{"formula": "Rh2In2Sn", "sg": "P4/mbm, tetragonal", "case": "(100) surface, 3.5 Å thick", "xc": "v2-sregTM", "density of states within about 0.2 eV of the Fermi level [states/eV per atom]": 0.767}
{"formula": "BaPdInSn2", "case": "film, in (100) orientation,, thickness ≈ 10 Å, indices referred to the ordered cell", "xc": "PBEsol", "density of states within about 0.2 eV of the Fermi level [states/eV per atom]": 0.610}
{"formula": "Nb4GaGe", "sg": "P4/mcc, tetragonal", "case": "(101) surface, 6.0 Å thick", "xc": "optB88-vdW", "density of states within about 0.2 eV of the Fermi level [states/eV per atom]": 0.860}
{"formula": "Ba2Au6Ge3", "sg": "P-62m", "case": "(10-10) surface, 13.6 Å film", "xc": "HSE06", "remark": "doubtful", "density of states within about 0.2 eV of the Fermi level [states/eV per atom]": 0.365}
{"formula": "Ni3Cu2Al", "sg": "P-3m1", "case": "(0001) surface, 6.2 Å film", "xc": "LDA", "remark": "doubtful", "density of states within about 0.2 eV of the Fermi level [states/eV per atom]": 1.179}
{"formula": "CaLa2O2", "sg": "I4/mmm, tetragonal", "case": "(101) surface, 12.0 Å thick", "xc": "LDA", "density of states within about 0.2 eV of the Fermi level [states/eV per atom]": 1.001}
{"formula": "FeB-type TiB", "case": "(110) surface, 8.1 Å thick", "xc": "PBEsol", "density of states within about 0.2 eV of the Fermi level [states/eV per atom]": 0.607}
{"formula": "TbPt2In", "sg": "P63/mmc, hexagonal", "xc": "r2SCAN", "density of states within about 0.2 eV of the Fermi level [states/eV per atom]": 0.959, "spin polarisation near the Fermi level [%]": -46.14, "largest spin moment on one atom [μB]": 5.874}
{"formula": "ScNb2B6", "sg": "P6/mmm, hexagonal", "case": "(10-10) surface, 18.6 Å thick", "xc": "r²SCAN+D3(BJ)", "density of states within about 0.2 eV of the Fermi level [states/eV per atom]": 0.202}
{"formula": "Ir2Rh", "sg": "I4/mmm, tetragonal", "case": "(100) surface, 6.7 Å thick", "xc": "LDA", "density of states within about 0.2 eV of the Fermi level [states/eV per atom]": 1.530}
{"formula": "Y3Cu2Al", "sg": "P4/mmm, tetragonal", "xc": "PBEsol", "density of states within about 0.2 eV of the Fermi level [states/eV per atom]": 0.609, "shear modulus (Hill average) [GPa]": 35.75, "Young's modulus (Hill average) [GPa]": 92.32, "elastic constant C11 [GPa]": 107.6, "elastic constant C12 [GPa]": 54.95, "elastic constant C13 [GPa]": 57.62}
{"formula": "TlSe-type InGaSe2", "case": "(100) surface, 12.2 Å thick", "xc": "r2SCAN", "density of states within about 0.2 eV of the Fermi level [states/eV per atom]": 0.165}
{"formula": "CaScB4", "sg": "P6/mmm, hexagonal", "case": "(11-20) surface, 7.9 Å thick", "xc": "HSE06", "density of states within about 0.2 eV of the Fermi level [states/eV per atom]": 0.205}
{"formula": "MgZrRhZn", "sg": "F-43m", "xc": "HSE06", "density of states within about 0.2 eV of the Fermi level [states/eV per atom]": 0.518, "mean Fermi velocity [10⁵ m/s]": 5.409}
{"formula": "Pt7SnSb2", "sg": "I4/mmm, tetragonal", "case": "(100) surface, 7.9 Å thick", "xc": "r²SCAN+SOC", "density of states within about 0.2 eV of the Fermi level [states/eV per atom]": 0.466}
{"formula": "Mn2Rh3Sb", "sg": "P-3m1, trigonal", "case": "(10-10) surface, 15.0 Å thick", "xc": "HSE06", "density of states within about 0.2 eV of the Fermi level [states/eV per atom]": 0.316, "spin polarisation near the Fermi level [%]": 2.90, "largest spin moment on one atom [μB]": 4.421}
{"formula": "TaNb2CrN2", "sg": "P4/nmm, tetragonal", "case": "(100) surface, 6.1 Å thick", "xc": "PBEsol", "density of states within about 0.2 eV of the Fermi level [states/eV per atom]": 0.780}
{"formula": "NiAl2", "sg": "I4/mmm, tetragonal", "case": "(100) surface, 8.0 Å thick", "xc": "PBEsol", "density of states within about 0.2 eV of the Fermi level [states/eV per atom]": 0.619}
{"formula": "Sc3IrGa2Al3", "sg": "P-62m, hexagonal", "case": "(10-10) surface, 11.5 Å thick", "xc": "PBEsol", "density of states within about 0.2 eV of the Fermi level [states/eV per atom]": 0.672}
{"formula": "Co2N", "sg": "Pnnm", "xc": "HISS", "density of states within about 0.2 eV of the Fermi level [states/eV per atom]": 0.427}
{"formula": "Pd3Ag8", "sg": "C2/m", "case": "(100) surface, 8.6 Å film", "xc": "r2SCAN", "density of states within about 0.2 eV of the Fermi level [states/eV per atom]": 0.248}
{"formula": "MgYGe", "sg": "I4/mmm, tetragonal", "case": "(001) surface, 22.7 Å thick", "xc": "r2SCAN", "density of states within about 0.2 eV of the Fermi level [states/eV per atom]": 0.278}
{"formula": "ZrRuRhGa", "sg": "F-43m", "case": "(110) surface, 11.0 Å film", "xc": "HSE06", "density of states within about 0.2 eV of the Fermi level [states/eV per atom]": 0.330}
{"formula": "WMn2Si", "sg": "Fm-3m, cubic", "case": "(110) surface, 4.1 Å thick", "xc": "HISS", "density of states within about 0.2 eV of the Fermi level [states/eV per atom]": 0.368, "spin polarisation near the Fermi level [%]": 14.28, "largest spin moment on one atom [μB]": 3.635}
{"formula": "Ta2Co2Al", "sg": "P4/mbm, tetragonal", "case": "(100) surface, 13.6 Å thick", "xc": "PBEsol", "density of states within about 0.2 eV of the Fermi level [states/eV per atom]": 0.764}
{"formula": "TaMoB", "sg": "Cmcm, orthorhombic", "case": "(001) surface, 6.3 Å thick", "xc": "r²SCAN+rVV10+SOC", "density of states within about 0.2 eV of the Fermi level [states/eV per atom]": 0.503}
{"formula": "AuCu2NiSn2", "sg": "C2/m, monoclinic", "case": "(100) surface, 19.5 Å thick", "xc": "WC", "density of states within about 0.2 eV of the Fermi level [states/eV per atom]": 0.414}
{"formula": "ScHfNi", "case": "film, in (001) orientation,, approximately 8 Å thick, indexed in the ordered unit cell, with Lu on the outermost Sc sites", "xc": "TASK", "remark": "doubtful: the average over energy may be far from the value at the Fermi level itself, and can even change the other way", "density of states within about 0.2 eV of the Fermi level [states/eV per atom]": 0.926}
{"formula": "TiV5", "sg": "C2/m", "xc": "r2SCAN", "density of states within about 0.2 eV of the Fermi level [states/eV per atom]": 1.651}
{"formula": "HfTiNbSn", "sg": "P4mm, tetragonal", "xc": "HSE06", "density of states within about 0.2 eV of the Fermi level [states/eV per atom]": 0.470, "mean Fermi velocity [10⁵ m/s]": 5.011}
{"formula": "Y6Ru5Ag", "case": "film, in (001) orientation,, ≈7-Å-thick layer, film plane {110} in the underlying cubic frame", "xc": "LDA", "density of states within about 0.2 eV of the Fermi level [states/eV per atom]": 1.190}
{"formula": "AgCrTe2", "sg": "R-3m, rhombohedral", "case": "(11-20) surface, 3.9 Å thick", "xc": "r²SCAN+SOC", "remark": "doubtful", "density of states within about 0.2 eV of the Fermi level [states/eV per atom]": 0.342}